DFT results

Crystal; Space group; Case; Method; Remark; E − E(C2/m ordering) [meV/atom]
MnFeCo3Ni3; Cccm, #66; -; HSE06; doubtful: it includes the strain energy of another functional's geometry; -1.500
SrCa2In2As4; P-1; P-1 order; B3PW91; doubtful: it includes the strain energy of another functional's geometry; 18.23
Sc2GeSe4; P-1, #2; -; optPBE-vdW; doubtful: it includes the strain energy of another functional's geometry; 12.03
SnTeS4; P-1; P-1 order with 58% unlike pairs; r2SCAN+D3(BJ); -; -5.619
PtNb2S6; P-1, #2; P-1 ordering; BEEF-vdW; doubtful: it includes the strain energy of another functional's geometry; -0.105
HfZr2CrC4; P1, #1; P1 ordering; HSE03; doubtful: it includes the strain energy of another functional's geometry; 28.33
WOBr2I2; P-1, #2; P-1-type order, 71% pairs of dissimilar atoms; MACE-MPA-0 (machine-learned potential); doubtful: it includes the strain energy of another functional's geometry; -9.806
Co2Cu2Ni; P-1, #2; P-1-type order, 50% pairs of dissimilar atoms; EAM (force field); -; -3.088